Simulation summary

compound, system, theory, remark, Ge Bader charge (ground state) [e], "Ge Bader charge (core-hole state, incl. hole charge) [e]"
"bare Si0.5Ge0.5(100), with buckled dimers (p(2×2))", "surface Ge atom (bonded to 3 Si, and to Zn of the adsorbate; 0.1 Å below the adsorbate-free surface's top heavy atom) beside intact adsorbed ZnEt2, coverage 0.82 per nm²", r2SCAN on r2SCAN+rVV10 geometries, "one random arrangement of the alloy; at best metastable, as a reacted form is lower", -0.11, -0.54